DFT results

Task: estimate the r2SCAN+rVV10 result for Cs3Y2PuTe6 (C2/m).
Answer: net magnetization 0.42 μB per atom